First-principles data

orthorhombic perovskite strontium hafnate (No. 62), (121)-oriented surface | r2SCAN+rVV10 | surface energy per unit area: 1.63 J/m^2
Mo2 Nb3 Ru1 (No. 123), (101)-oriented surface | r²SCAN | surface energy per unit area: 2.94 J/m^2
Sr2Ti6O13 (C2/m), (201) surface | r²SCAN (remark: may be polar) | surface energy per unit area: 0.99 J/m^2
O6 Ti1 V2 (No. 8), (201)-oriented surface | r2SCAN+U | surface energy per unit area: 0.68 J/m^2
chalcopyrite CuBSe2, (102)-oriented surface | PBEsol | surface energy per unit area: 0.44 J/m^2
ZnMoO4 (P2/c), (111) surface | r²SCAN | surface energy per unit area: 0.59 J/m^2
In1 Pt1 Sc1 (No. 189), (30-32)-oriented surface | r²SCAN | surface energy per unit area: 1.27 J/m^2
C2 I1 La1 O6 (No. 15), (110)-oriented surface | r2SCAN+rVV10 (remark: may be polar) | surface energy per unit area: 0.50 J/m^2
SrZnGe2 (Cmcm), (131) surface | r²SCAN | surface energy per unit area: 0.65 J/m^2
B1 Ni1 V1 (No. 63), (131)-oriented surface, without spin polarization | r²SCAN | surface energy per unit area: 3.01 J/m^2
Al3 Hf5 N1 (No. 193), (21-32)-oriented surface | r²SCAN | surface energy per unit area: 2.11 J/m^2
perovskite holmium chromite, (121)-oriented surface | r2SCAN+U | surface energy per unit area: 1.76 J/m^2
LiSiF5 (C2/c), (110) surface | r2SCAN+rVV10 | surface energy per unit area: 0.40 J/m^2
ordered In0.25Ga1.75Se5 (No. 8), (10-1)-oriented surface | r2SCAN+rVV10 (remark: may be polar) | surface energy per unit area: 0.25 J/m^2
Hg27 S26 Te1 (No. 216), (311)-oriented surface | r²SCAN | surface energy per unit area: 0.40 J/m^2
beta-diniobium carbide, (21-31)-oriented surface | r²SCAN | surface energy per unit area: 2.99 J/m^2
Mg2Pt5Ge (Cmmm), (100) surface | r²SCAN | surface energy per unit area: 1.69 J/m^2
Br8 In6 Sn1 (No. 148), (12-32)-oriented surface | r2SCAN+rVV10 | surface energy per unit area: 0.20 J/m^2
ordered BeSn0.875Ge0.125As1.5P0.5 (No. 1), (01-2)-oriented surface | r²SCAN (remark: may be polar) | surface energy per unit area: 0.91 J/m^2
Al4 Ir3 Mn1 (No. 47), (111)-oriented surface | r²SCAN | surface energy per unit area: 1.86 J/m^2
Cu3 La1 Si2 (No. 12), (201)-oriented surface | r²SCAN | surface energy per unit area: 1.17 J/m^2
Fe5 Ga2 Mn5 (No. 8), (31-2)-oriented surface | r²SCAN | surface energy per unit area: 1.78 J/m^2
Pb1 S32 Y16 Zn7 (No. 215), (100)-oriented surface | r²SCAN | surface energy per unit area: 0.55 J/m^2
O25 P6 Sr10 (No. 143), (0001)-oriented surface | r²SCAN | surface energy per unit area: 0.72 J/m^2